Simulation summary

Mg3ZnO4 (space group P-43m); PET-OMat-S (machine-learned potential); atomic volume 12.3 Å³/atom
NaZnAsO4 (space group I-4), +2% uniaxial strain along [100]; LDA; computed bandgap energy 2.91 eV
LuCoH6 (space group R-3m), +1.5% biaxial strain in the (0001) plane; r²SCAN; strain energy Es 2.158 meV per atom; average in-plane stress (tensile positive) 3.228 GPa
Hf2RuN (space group Immm); r²SCAN; ΔEf -0.68 eV atom⁻¹
BeCdSSe (space group Pmc21); PBEsol; ΔEf -0.75 eV atom⁻¹
Al2NP (space group Cm); LDA (remark: doubtful: it includes the strain energy of another functional's geometry); ΔEf -0.93 eV atom⁻¹
Sb2Se (space group P4/nmm); r²SCAN+D3(BJ); density of states within about 0.2 eV of the Fermi energy 0.375 states/eV per atom
K2MgZrS4 (space group P2/m); HSE06; ΔEf -1.62 eV atom⁻¹
K4Na2AsP (space group P-6m2); r²SCAN+rVV10; atomic volume 30.7 Å³/atom
SiC (space group P-6m2), -3% uniaxial strain along [0001]; r²SCAN+rVV10; mean lateral strain ε_lat 0.011 %
Ba2SrIn2P4 (space group C2/m); PBEsol; atomic volume 27.1 Å³/atom
ZrSnO4 (space group I-4m2), +2.4% biaxial strain in the (001) plane, other dimensions held; PBEsol (remark: without LO-TO splitting); maximum zone-center phonon frequency (no LO-TO splitting) 620 cm⁻¹
α-GeTe, -2.4% biaxial strain in the (10-10) plane; r²SCAN; lowest zone-center optical phonon frequency (negative if imaginary) 74.81 cm⁻¹; average κL at 300 K 3.187 W/m·K; orientation-averaged phonon thermal conductivity at 300 K for isotopically pure material 3.271 W/m·K [measured: unstrained GeTe (R3m): thermal conductivity 2.04 W/(m K) (lattice part)]
Cu2AlBSe4 (space group I-4); PBEsol; isotropically averaged refractive index n(λ → ∞) 3.020
Si4Sn3Ge (space group P1); HSE06; highest Gamma-point phonon wavenumber of the calculated cell 486.3 cm⁻¹; mixing energy relative to SiGe and SiSn in the C2/c structure 15.10 meV per atom
DyRuSi3 (space group I4mm); r²SCAN; magnetic moment 0.97 μB per atom